crystal & case & theory & remark & result \\
\hline
gas-phase ligand-exchange reaction ZrF$_{4}$ + SiH$_{2}$I$_{2}$ → ZrF$_{3}$I + SiH$_{2}$FI & - & transition-state theory with Eckart tunneling on ωB97M-V//ωB97X-D3(BJ) & not checked against measurements & log10 of the fraction of collisions leading to reaction at 100 °C (high-pressure limit) -10.2; log10 of the fraction of collisions leading to reaction at 200 °C (high-pressure limit) -9.1; log10 of the fraction of collisions leading to reaction at 300 °C (high-pressure limit) -8.4; log10 of the fraction of collisions leading to reaction at 400 °C (high-pressure limit) -7.9 \\
Si(100)-(2×1), with one Br on each dimer atom & one impact of a neutral 50 eV Ar atom, incident at 30° from the normal, on a line that passes 1.79 Å from Br 2.1 Å above the top and 1.40 Å from Si at the top, slab at 0 K & RPBE molecular dynamics & not checked against measurements; one trajectory, not a mean & broken-bond count in the slab among the atoms that remain, after relaxation 3; bond formation count in the slab between the remaining atoms, after relaxing 3 \\